2H-gallium phosphide, (11-20) face, d_slab = 3.9 Å | WC (remark: doubtful: it includes the strain energy of another functional's geometry) | surface energy: 0.69 J/m^2 [observed: GaP (zinc-blende, F-43m): surface energy 1.9 J/m² ((110) face)]
trigonal Zn6SSe5 (P3m1) | DFT (PBEsol) | length of lattice vector a: 3.943 Å | c-axis lattice parameter: 19.45 Å
trigonal Pb3C2Ge (P3m1), (11-20) face, d_slab = 8.0 Å | DFT (PBE) | surface energy: 0.49 J/m^2
trigonal AlGaN2 (P3m1), (11-20) face, d_slab = 6.3 Å | DFT (PBEsol) | calculated E_gap: 2.26 eV
cubic SiGe7 (P-43m) | GFN1-xTB (tight binding) | volume: 24.0 A^3/atom
hexagonal MoPBr (P63mc), 2D slab, 1 monolayer | PBE+D3(BJ) | formation energy from the elements: -0.13 eV per atom
trigonal GaInN2 (P3m1), neutral missing nitrogen atom (site 3 of 6), 36-atom supercell | DFT (PBEsol) | average nearest-neighbor outward relaxation at the defect site: 0.014 Å | maximum host-atom displacement: 0.147 Å
rhombohedral MnS (manganese sulfide) (R-3m), manganese-site antimony, 1 out of 14 | r2SCAN meta-GGA | length of lattice vector a: 3.709 Å | c-axis lattice parameter: 8.892 Å | mean dopant-site bond length (CN = 6): 2.759 Å | per-atom volume change ΔV/V0: 2.552 %
orthorhombic MoW2Si6 (Fmmm), (010) face, d_slab = 3.9 Å | r2SCAN meta-GGA | D(E) averaged from about 0.2 eV below to about 0.2 eV above EF: 1.039 states/eV per atom
tetragonal Ni2FeMn (P4/mmm), nickel-site copper, x_Cu = 25% | DFT (PBEsol) | D(E) averaged from about 0.4 eV below to about 0.4 eV above EF: 1.144 states/eV per atom | spin polarisation in the vicinity of the Fermi level: 9.83 % | total spin moment ms of the cell: 10.72 μB | largest local spin magnetic moment μ_spin: 2.603 μB
orthorhombic CoSBr (Pmmn), 2D slab, 2-layer slab | r2SCAN meta-GGA | electron affinity (EA): 5.80 eV
CdZr3, (111)-oriented film, with a thickness of about 8 Å | DFT (PBE) | workfunction: 4.00 eV
TiB (Pnma), (001) surface, 9.1 Å film | PW91 (remark: doubtful: it includes the strain energy of another functional's geometry) | surface energy: 3.06 J/m^2
hexagonal SiC (silicon carbide) (P-6m2), 2D slab, 2-layer slab | DFT-LDA (remark: doubtful) | electron affinity (EA): 3.50 eV [observed: SiC (4H, P63mc): electron affinity 3.8 eV (approximate value)]
rhombohedral ScAlO3 (scandium aluminate) (R3c) | DFT (PBE) | θD from the mean sound velocity: 763.7 K
rhombohedral VTlC2 (R3m), (11-20) face, d_slab = 7.0 Å | DFT-LDA | surface energy: -0.09 J/m^2